Crystal; Symmetry; Method; Rigidity modulus [GPa]; Young's modulus E [GPa]
zirconium sulfocarbide MAX phase; -; DFT-PBEsol; 125; 305
YBe2B4O8(BO3); Pna21; DFT-r2SCAN; 61; 155
NaIn2Ga; P4/mmm; DFT-PBEsol; 15; 40
praseodymium copper oxide (Pr4Cu2O7); C2/m; r²SCAN+rVV10; 51; 135